Formula & Symmetry & System & measured & Method & Remark & Result \\
\hline
NaCaP & #216 & (110)-oriented surface, 14.2 Å thick film & - & r2SCAN+D3(BJ) & - & ionisation energy 3.95 eV \\
Hf$_{3}$Zr$_{5}$N$_{8}$ & #166 & F$_{\mathrm{N}}$ defect (next to 3 Hf and 3 Zr), 1/16 substitution & - & N12 & - & electronic density of states near the Fermi level (within about 0.4 eV) 0.331 states/eV per atom \\
Hf$_{2}$ZrTiSe$_{8}$ & #12 & - & - & rev-vdW-DF2 & doubtful: it includes the strain energy of another functional's geometry & heat of formation -1.32 eV atom⁻¹ \\
Zn3PBrI2 & Pm & Ag substituting for Zn (site 3 of 3), 1 in 12 & - & HSE06 & - & calculated maximum gap around the Fermi energy 1.900 eV; calculated occupied-unoccupied gap 0.000 eV \\
BaMnAs$_{2}$O$_{8}$ & #12 & (100)-oriented surface, 12.1 Å thick film & - & r²SCAN & not the ground state & maximum spin magnetic moment on a single atom 2.597 μB \\
α-cristobalite silicon(IV) oxide & - & (001)-oriented surface, 7.0 Å thick film & SiO2 (amorphous): electron affinity 0.9 eV (300 K, approximate) & LDA & - & CBM depth below vacuum 4.71 eV \\
LaZn$_{3}$Al & #107 & - & - & MS0 & doubtful: it includes the strain energy of another functional's geometry & heat of formation -0.41 eV atom⁻¹ \\
Ta3Pt4 & - & (110) film, about 7 Å thick, with Nb for the outermost Ta & - & PBEsol & - & work function φ 4.71 eV \\
Ca$_{3}$BPO$_{3}$ & #194 & As$_{\mathrm{P}}$ defect, 1/6 substitution & - & r2SCAN+rVV10 & - & calculated maximum gap around the Fermi energy 2.913 eV; calculated occupied-unoccupied gap 2.913 eV \\
Cu$_{3}$VSe$_{2}$Te$_{2}$ & #35 & neutral Cu$_{\mathrm{Te}}$ defect, 32-atom supercell, referenced to the pure elements & - & HSE06 & doubtful: it includes the strain energy of another functional's geometry & defect formation enthalpy ΔH$_{f}$ 2.91 eV \\
CaMn2As2 & P-3m1 & - & - & r²SCAN & - & maximum spin magnetic moment on a single atom 4.182 μB \\
scheelite calcium wolframate & - & Mn$_{\mathrm{Ca}}$ defect, 25% Mn-doped & - & r²SCAN & - & calculated maximum gap around the Fermi energy 3.674 eV; calculated occupied-unoccupied gap 3.674 eV \\
Sc$_{3}$NbPd$_{12}$ & #123 & neutral Pd$_{\mathrm{Sc}}$ defect (site 1 of 2), 32-atom host supercell & - & r²SCAN & - & average outward displacement of the defect's nearest neighbors -0.006 angstrom; largest host-atom relaxation distance 0.034 angstrom \\
Cs$_{2}$KInCl$_{6}$ & #225 & - & - & PBEsol & - & heat of formation -1.75 eV atom⁻¹ \\
1T-hafnium(IV) sulfide & - & Re$_{\mathrm{Hf}}$ defect, 1/9 substitution & - & r²SCAN & doubtful: it includes the strain energy of another functional's geometry & ΔE$_{sub}$ 4.85 eV \\
ZrTaSe4 & P-3m1 & S substituting for Se (next to 3 Ta), 1 in 16 & - & rVV10 & - & ΔE$_{sub}$ -0.53 eV \\
K$_{2}$CaBr$_{4}$ & #12 & - & - & PET-OMat-S (machine-learned potential) & - & arithmetic mean of the Voigt and Reuss shear moduli 7.12 GPa; Young's modulus (Voigt–Reuss–Hill average) 17.98 GPa; Poisson's ratio (Voigt–Reuss–Hill average) 0.262; isotropic aggregate V$_{P}$ 2.753 km/s; speed of sound (shear waves, polycrystal) 1.562 km/s; Debye temperature from elastic constants 157.2 K \\
Ba$_{2}$SrAg & #62 & (100)-oriented surface, 8.5 Å thick film & - & r2SCAN+SOC & - & calculated band gap 0.00 eV \\
InAl$_{3}$P$_{4}$ & #115 & - & - & r²SCAN & - & cell length a 3.941 angstrom; c-axis lattice parameter 11.16 angstrom \\
L21 TiCu$_{2}$Al & - & Ru$_{\mathrm{Ti}}$ defect, 1/8 substitution & - & HSEsol & - & electronic density of states near the Fermi level (within about 0.4 eV) 0.347 states/eV per atom \\
Si$_{4}$GeSn$_{3}$ & #25 & - & - & r²SCAN & - & electronic density of states near the Fermi level (within about 0.4 eV) 0.048 states/eV per atom \\
CuO$_{2}$Br & #166 & - & - & OFR2 & doubtful: it includes the strain energy of another functional's geometry & heat of formation -0.33 eV atom⁻¹ \\
L21 HfPd$_{2}$Sn & - & - & - & PBEsol & - & volume per atom 17.3 Å3/atom \\
Ca$_{3}$Zn$_{9}$InGa$_{2}$ & #42 & - & - & SevenNet-0 (machine-learned potential) & - & bulk modulus 51 GPa \\
NbWMoSe$_{6}$ & #8 & - & - & optB88-vdW & - & electronic density of states near the Fermi level (within about 0.2 eV) 0.426 states/eV per atom \\
Rb$_{3}$K$_{3}$Cd$_{6}$As$_{4}$P$_{2}$ & #12 & - & - & PET-OMat-S (machine-learned potential) & - & arithmetic mean of the Voigt and Reuss shear moduli 16.49 GPa; Young's modulus (Voigt–Reuss–Hill average) 40.67 GPa; maximum zone-centre vibrational frequency of the computational cell 277.9 1/cm; mixing energy relative to RbKCd$_{2}$P$_{2}$ and RbKCd$_{2}$As$_{2}$ in the P$\bar{3}$m1 structure 0.801 meV/atom; Poisson's ratio (Voigt–Reuss–Hill average) 0.233; isotropic aggregate V$_{P}$ 3.405 km/s \\
beta-lutetium disilicate & - & Ta$_{\mathrm{Lu}}$ defect, 25% Ta-doped & - & r²SCAN & - & net spin magnetic moment per cell 2 μB; maximum spin magnetic moment on a single atom 1.038 μB \\
SrNi2F6 & P-31m & (11-20) surface, 10.4 Å film & - & r²SCAN & - & CBM depth below vacuum 3.88 eV \\
Mg$_{2}$Cd$_{3}$Zn$_{3}$S$_{8}$ & #6 & Cu$_{\mathrm{Mg}}$ defect (site 2 of 2), 1/4 substitution & - & r2SCAN+D3(BJ)-ATM & doubtful: the moment doesn't fit the electron count, so bands are partly filled on this k-mesh & net spin magnetic moment per cell 0.824 μB; maximum spin magnetic moment on a single atom 0.356 μB \\
TaNi & P4/mmm & neutral Ni vacancy, 32-atom cell, Ni-rich & - & MACE-MPA-0 (machine-learned potential) & - & defect formation enthalpy ΔH$_{f}$ 1.95 eV \\
Pd$_{3}$AgSe$_{6}$ & #146 & - & - & r2SCAN-L & doubtful & electronic density of states near the Fermi level (within about 0.4 eV) 0.477 states/eV per atom \\
Y$_{3}$Ag$_{3}$SnSe$_{8}$ & #166 & neutral V$_{\mathrm{Y}}$ defect, 30-atom supercell, referenced to the pure elements & - & HSE06 & doubtful: it includes the strain energy of another functional's geometry & defect formation enthalpy ΔH$_{f}$ 7.88 eV \\